[HSE06+BSE] rhombohedral lanthanum gallium oxide (R3̄c): real part of the complex refractive index at 589 nm with excitonic effects = 2.180
[HSE06+BSE] Li₆PS₅Cl (F4̄3m): real part of the complex refractive index at 589 nm with excitonic effects = 2.024
[HSE06+BSE] MgGa2HfO6 (R3), +3% uniaxial strain along [0001], other dimensions held: real part of the complex refractive index at 589 nm with excitonic effects = 2.081
[HSE06+BSE] Lu2ScAlO6 (C2/m): real part of the complex refractive index at 589 nm with excitonic effects = 2.075
[G0W0+BSE] niobia (Nb₂O₅) (P1̄), at 16 GPa: real part of the complex refractive index at 589 nm with excitonic effects = 2.584 [measured: Nb2O5 (B, C2/c) at ambient pressure: refractive index 2.64 (at 632.8 nm)]
[HSE06+BSE] ordered Mg₀.₇₅Zn₀.₂₅O (Cmmm), on the lattice of Mg3MnO4: real part of the complex refractive index at 589 nm with excitonic effects = 1.876
[HSE06+BSE] La2YAlO6 (I4/m): real part of the complex refractive index at 589 nm with excitonic effects = 2.110
[HSE06+BSE] Li₂MgSiS₄ (I4̄), +2% biaxial strain in the (001) plane: real part of the complex refractive index at 589 nm with excitonic effects = 2.255
[HSE06+BSE] cubic monocalcium silicate perovskite, -4.5% uniaxial strain along [001]: real part of the complex refractive index at 589 nm with excitonic effects = 1.943 [measured: unstrained CaSiO3 (wollastonite, P-1): refractive index 1.632 (at 589 nm, single listed value)]
[HSE06+BSE] ordered MgSn₀.₅Si₀.₅N₂ (I4̄2m), at 1.5 GPa: real part of the complex refractive index at 589 nm with excitonic effects = 2.308
[HSE06+BSE] Ag₃TlHfS₄ (P4̄3m): real part of the complex refractive index at 589 nm with excitonic effects = 2.578
[HSE06+BSE] LuScGe₂O₇ (C2): real part of the complex refractive index at 589 nm with excitonic effects = 1.963